Computed values

At the r2SCAN on r2SCAN+rVV10 geometries level, intact adsorbed trisilylamine on (0001)-oriented wurtzite-phase ZnO, surface-hydroxylated to 5.6 bridging OH groups/nm² (adsorbate coverage of 0.92 per nm²) (remark: the slab has an unscreened polarization field; at best metastable, as a reacted form is lower; a bond of the surface opens) shows a shift of the vacuum level by the adsorbate (relative to the adsorbate-free surface) of 1.45 eV.